{"formula": "Bi3SbSe6", "case": "nanosheet, uniaxial strain of -1% in the sheet plane, transverse to the shortest primitive vector", "xc": "PBEsol", "in-plane lateral strain [%]": 0.269}